Simulation summary

HSE06 predicts that wurtzite CdO (+1.5% biaxial strain in the (10-10) plane) has a theoretical band gap of 1.07 eV. When unstrained CdO (Fm-3m) is measured, the optical gap is 2.5 eV.

vdW-DF gives AsCuPd2 (space group Fm-3m) a density of electronic states g(E) within roughly 0.2 eV on either side of the Fermi level of 0.398 states/eV per atom and a mean magnitude of the group velocity on the Fermi surface of 6.662 10⁵ m/s.

r2SCAN gives AlCuIrNi (space group F-43m) a resistivity ρ at 300 K of 7.0 uOhm cm.

PBEsol gives LiNa2O4P (space group I-42m) a lowest zone-centre optic mode frequency (negative when imaginary) of 131.1 cm⁻¹, an average ε_∞ of 2.382, a n_avg (long-wavelength limit, mean over directions) of 1.544 and a birefringence (n_e − n_o) of -0.006.

PBEsol gives Sb2Zn (space group I4_122) a lowest zone-centre optic mode frequency (negative when imaginary) of 41.78 cm⁻¹.

PBEsol+DMFT gives Ag2CoO2S2Sr2 (space group I4/mmm) a largest screened d-shell local moment in the paramagnetic phase of 2.828 Bohr magnetons and a largest instantaneous d-shell moment m_inst of 2.870 Bohr magnetons.

r2SCAN predicts that In4LuS8Sc (space group C2/m) (-1% biaxial strain in the (010) plane) has a density of electronic states g(E) within roughly 0.4 eV on either side of the Fermi level of 0.383 states/eV per atom, a strain-induced change in total energy of 1.104 meV per atom and an average in-plane stress (σ_xx + σ_yy)/2 (tensile > 0) of -0.752 GPa.

evGW0@PBEsol gives CaO6PbSrZr (space group R3) (-0.8% uniaxial strain along [1-100]) a theoretical smallest direct gap of 3.971 eV.

LDA predicts that Al2GaInN3Sb (space group Pm) has a density of electronic states g(E) within roughly 0.2 eV on either side of the Fermi level of 0.191 states/eV per atom.

HSE06 gives AsB2P (space group Pmc2_1) (+1.2% biaxial strain in the (001) plane) a maximum distance from As to its first-shell neighbors of 2.082 Å and a strain perpendicular to the (001) plane of -0.130 %.

MS-B86bl predicts that Br2Cs2K2O (space group I4/mmm) has a theoretical smallest direct gap of 1.872 eV.

r2SCAN+SOC gives Cu3PtTa2 (space group R-3m) a mean atomic volume of 14.1 Å^3/atom.

r2SCAN gives CdMgMn4Te6 (space group P3m1) (on the lattice of MgCdZn4Te6) a total magnetic moment per atom of 1.67 Bohr magnetons per atom.

r2SCAN gives SiV5 (space group Cmmm) a mean atomic volume of 13.0 Å^3/atom.

mBEEF gives AsBrCaSr (space group R3m) an E_f of -1.79 eV atom⁻¹.

PBEsol gives CrNa2Te4Ti (space group P2/m) a v_t (polycrystal) of 1.957 km s⁻¹ and a Θ_D (elastic) of 219.6 K.